First-principles data

We ran PBEsol ΔSCF on r2SCAN+rVV10 geometries on a C atom (bonded to 3 H and C; one of 4 alike) of intact adsorbed Si(OEt)4 on dried amorphous SiO2 substrate with exposed, strained silicon sites and 1.4 × 10¹⁴ free OH groups per cm² (adsorbate coverage of 0.69 per nm²) (remark: its lab check passed, but had no case like this; one small patch, and a learned potential made the glass; the surface is metastable, as it has a lower form; at best metastable, as a reacted form is lower) and found that its C 1s binding energy (referenced to the vacuum level of the adsorbate-free surface, calibrated to one measured line) is 290.95 eV.